First-principles data

At the SCAN level, Sc₂Se₂Te [R3m] (biaxially strained by -1.5% in the (0001) plane) shows a computed E_g^dir of 1.114 eV.